First-principles data

[r²SCAN] FeRhPtCu [F4̄3m, cubic]: spontaneous magnetization = 0.97 T, spin polarization ratio at the Fermi level = -22 %
[r²SCAN] V4WCr3 [Pmmm]: spontaneous magnetization = 0.18 T, spin polarization ratio at the Fermi level = -34 %
[r²SCAN] Nb3V2Ge3 [P63/mcm]: spontaneous magnetization = 0.038 T, spin polarization ratio at the Fermi level = -17 %
[r²SCAN] TaV₃Mn₄ [Pmmm, orthorhombic]: spontaneous magnetization = 0.16 T, spin polarization ratio at the Fermi level = 26 %